reconstructed variant of F-bearing amorphous SiO2, one impact of a neutral 25 eV Ar atom, incident along the normal, aimed at a point 0.1 Å from the highest atom, which is F, on a line that passes 0.10 Å from F 0.8 Å above the top and 1.02 Å from Si 0.4 Å below the top, slab at 0 K, at the moment of the greatest force on the projectile
functional: r2SCAN molecular dynamics
remark: one trajectory, not a mean; a learned potential made the glass
instantaneous force on the projectile: 32.0 eV/Å
nearest-neighbour projectile–F separation dNN: 1.54 Å

β-Si3N4(0001) with 6.0 NH2 and 6.0 NH per nm², following addition of 5.3 HCl per nm², one impact of a neutral 25 eV Ar atom, along the normal, aimed 0.1 Å from the highest Si atom, closest distance of the line 1.22 Å to H 4.1 Å above the top and 0.33 Å to H 3.1 Å above the top, with the slab at 0 K, when the force on the projectile is greatest
functional: r2SCAN molecular dynamics
remark: one trajectory, not a mean
instantaneous force on the projectile: 17.0 eV/Å
nearest-neighbour projectile–H separation dNN: 1.65 Å
projectile depth below the topmost host atom (negative if above): -4.41 Å

fluorinated monoclinic HfO2(-111) at a coverage of 18.3 F nm⁻², one impact of a neutral 25 eV Xe atom, normal incidence at 0 K, aimed 0.1 Å off the highest Hf, the path missing an F 1.8 Å above the top by 0.54 Å and a top-level Hf by 0.10 Å, when the force on the projectile is largest
functional: r2SCAN molecular dynamics
remark: one trajectory, not a mean
instantaneous force on the projectile: 21.0 eV/Å
nearest-neighbour projectile–Hf separation dNN: 2.18 Å
projectile depth below the topmost host atom (negative if above): -1.77 Å

WSe2 monolayer, one impact of a neutral 50 eV Ar atom, at normal incidence, lateral offsets 1.12 Å from Se at the top and 1.16 Å from W 1.7 Å down from the top, surface at 0 K, at F_max on the projectile
functional: r2SCAN molecular dynamics
remark: one trajectory, not a mean
instantaneous force on the projectile: 46.8 eV/Å
nearest-neighbour projectile–Se separation dNN: 1.56 Å
projectile depth below the topmost host atom (negative if above): -0.83 Å
kinetic energy (KE) of the impinging particle: 27.51 eV

clean Si(100)-p(2×2) with buckled dimers, one impact of a neutral 25 eV Xe atom, impacting along the normal, in-plane distances 1.79 Å from the uppermost Si and 0.84 Å from an Si 1.4 Å below the top, at 0 K, when the force on the projectile peaks
functional: r2SCAN molecular dynamics
remark: one trajectory, not a mean
instantaneous force on the projectile: 10.6 eV/Å
nearest-neighbour projectile–Si separation dNN: 2.25 Å
projectile depth below the topmost host atom (negative if above): -0.19 Å
kinetic energy (KE) of the impinging particle: 14.22 eV

clean W(110), one impact of a neutral 25 eV Ne atom, impacting along the normal, in-plane distances 0.87 Å from the uppermost W and 0.84 Å from an W 2.1 Å below the top, at 0 K, when the force on the projectile peaks
functional: r2SCAN molecular dynamics
remark: one trajectory, not a mean
instantaneous force on the projectile: 61.8 eV/Å
nearest-neighbour projectile–W separation dNN: 1.41 Å
projectile depth below the topmost host atom (negative if above): -0.98 Å
kinetic energy (KE) of the impinging particle: 6.28 eV

initially bare TiN(100), after adding 8.4 Cl per nm², one impact of a neutral 25 eV Ar atom, straight down the normal, aimed 1.36 Å off the Cl atom sitting 2.2 Å above the top and 1.01 Å off the N atom sitting 0.3 Å below the top, slab at 0 K, at the point of strongest force on the projectile
functional: r2SCAN molecular dynamics
remark: one trajectory, not a mean
instantaneous force on the projectile: 20.3 eV/Å
nearest-neighbour projectile–Ti separation dNN: 1.79 Å
projectile depth below the topmost host atom (negative if above): -1.00 Å
kinetic energy (KE) of the impinging particle: 3.89 eV

bare Mo(110), one impact of a neutral 25 eV Cl atom, incident along the normal, aimed at a point 0.1 Å from the highest Mo atom, on a line that passes 0.10 Å from Mo at the top and 1.47 Å from Mo 2.1 Å below the top, slab at 0 K, at the moment of the greatest force on the projectile
functional: r2SCAN molecular dynamics
remark: one trajectory, not a mean
instantaneous force on the projectile: 88.6 eV/Å
nearest-neighbour projectile–Mo separation dNN: 1.42 Å
projectile depth below the topmost host atom (negative if above): -1.34 Å
kinetic energy (KE) of the impinging particle: 0.85 eV